At the r2SCAN with HSE06 band edges level, TiSb2 on SiGe(110) (remark: this method failed its lab check) shows a Schottky barrier to the conduction band of 0.67 eV and a Schottky barrier to the valence band of 0.37 eV.
According to r2SCAN+rVV10, the YOF (0001)/Ba (110) interface (remark: this method failed a lab check: a work of adhesion's change between two substrates) has a work of separation of 0.34 J/m^2, a work of adhesion (lesser of the work of separation and twice the metal surface energy) of 0.34 J/m^2 and a wetting angle of 99 deg.
At the r2SCAN+rVV10 level, hexagonal Ti2AlC (0001) covered by β′-TaRu (110) shows a work of separation of 5.17 J/m^2, a d_min (film–substrate) of 2.72 angstrom and a work function difference (TaRu minus Ti2AlC) of -0.08 eV.
At the HSE06 level, In substituting for Si at the C54-TiSi2(111)/Si(001) interface (incorporated dose: 1.12x10^14 at/cm2) (remark: a nearly equal site gives another shift; an idealized interface; the same calculation in r2SCAN failed its lab check) shows an energy of the substitutional solute deep inside the Si region, relative to the primary interface site of 1.33 eV, an energy for Si-site substitution in the third atomic layer of Si with respect to the main interfacial site of 0.53 eV, an E(Si site, 2nd atomic layer of Si) − E(main interface site) of 0.00 eV, an energy on the substitutional site in the first atomic layer of Si relative to the main interface site of 0.07 eV and an energy difference between X_Si in bulk TiSi2 (C54) and the impurity at the main interface site (bulk minus interface) of 1.67 eV.